trigonal ordered Sn0.2Si0.8C (P3m1), N-on-C substitution (site 4 of 5), 1/15 substitution by DFT-PBE -> lattice constant a 3.190 Å, lattice constant c 13.09 Å, mean distance from the doped site to its 4 nearest neighbours 1.952 Å, change in volume per atom -0.611 %
normal spinel Mg2O4Sn by MACE-MPA-0 (machine-learned potential) -> volume 11.6 Å³ per atom